DFT results

TaWGe2 (Pm)
functional: WC
density of electronic states g(E) within roughly 0.2 eV on either side of the Fermi level: 0.523 states/eV per atom
avg. Fermi velocity v_F: 5.018 10⁵ m/s

Ti2Ru6B (#225)
functional: HSE12
density of electronic states g(E) within roughly 0.2 eV on either side of the Fermi level: 0.773 states/eV per atom

LaAg2GeSi (#107), -1.2% (001) biaxial strain
functional: DFT-PBEsol
density of electronic states g(E) within roughly 0.2 eV on either side of the Fermi level: 0.241 states/eV per atom
strain energy: 2.730 meV atom⁻¹
mean in-plane normal stress in the tension-positive convention: -1.993 GPa

HfPd (Pmma)
functional: DFT-r2SCAN
density of electronic states g(E) within roughly 0.2 eV on either side of the Fermi level: 0.737 states/eV per atom
avg. Fermi velocity v_F: 4.188 10⁵ m/s

T′-phase La2CuO4, (001) biaxial strain, ε_∥ = +2%, ε_⊥ = 0
functional: revTPSS
density of electronic states g(E) within roughly 0.2 eV on either side of the Fermi level: 0.141 states/eV per atom

BaZn3Al (#107)
functional: DFT-PBEsol
density of electronic states g(E) within roughly 0.2 eV on either side of the Fermi level: 0.647 states/eV per atom
Hill shear modulus: 21.34 GPa
E_VRH: 56.29 GPa
elastic stiffness constant C11: 99.75 GPa
elastic stiffness constant C12: 10.66 GPa
elastic stiffness constant C13: 45.17 GPa

MgSc3O (#221)
functional: DFT-HSE06
density of electronic states g(E) within roughly 0.2 eV on either side of the Fermi level: 0.426 states/eV per atom

V2CO (#141)
functional: AM05+U
density of electronic states g(E) within roughly 0.2 eV on either side of the Fermi level: 0.842 states/eV per atom